ordered PbZnSe1.75Te0.25 (#156) | r²SCAN | volume 30.3 Å³/atom